| compound | space group | case | theory | remark | result |
|---|---|---|---|---|---|
| Y3AlO6 | Cmc21 | (010) surface, ending in 2 O over O, from the bulk band edges | DFT (r2SCAN) | - | conduction band minimum below the vacuum level 2.1 eV |
| zinc-blende CdTe | F-43m | Ag on Cd's site next to a vacancy of Cd | hybrid DFT (HSE06) | Ag_Cd–v_Cd can rearrange into a lower defect | (0/−) acceptor level above the valence band 0.18 eV; (0/−) acceptor level below the conduction band 1.33 eV; (−/2−) double acceptor level above the valence band 0.99 eV; (−/2−) double acceptor level below the conduction band 0.53 eV |
| BiInSe$_2$(01$\bar{1}$2) surface | R3m | outermost layer a half-occupied layer of In, subsurface Se, from the bulk band edges | hybrid DFT (HSE06) | - | ionisation energy 4.3 eV |
| AgCr$_2$S$_4$(100) surface | Fd$\bar{3}$m | outermost layer 2 S, subsurface 2 Cr and, on the other side, outermost layer Ag, subsurface 2 S | DFT (r2SCAN) | - | mean surface energy γ 0.68 J/m^2; mean surface stress (f$_{xx}$ + f$_{yy}$)/2 (tension positive) 0.2 N/m |